Computed values

## nickel disilicide (NiSi2) (space group Fm-3m), additional atom of cobalt, in a Ni site, the original Ni pushed off it
DFT (PBEsol) results
remark: not checked against measurements; a lower pair with a displaced host atom isn't counted; the real crystal may never be dilute in its defects
formation energy relative to the most stable Co site in the extreme Ni-rich limit, where a native defect has zero formation energy: 1.59 eV
formation energy relative to the most stable Co site in the extreme Si-rich limit, where a native defect has zero formation energy: 3.01 eV
formation energy relative to the most stable Co site, at the midpoint of the chemical potential range: 2.30 eV